Crystal; System; Theory; Remark; Lowest zone-center optical phonon (44-atom cell, no LO-TO splitting) [cm-1]; Highest zone-center optical phonon (44-atom cell, no LO-TO splitting) [cm-1]
RP-phase Sr5Ti4O13 co-doped with 2 La and 2 Na at the Sr site per 2 f.u.; lowest arrangement found, stress-free, space group Cc; GGA-PBEsol; "not checked against measurements; its symmetry isn't settled"; 5; 840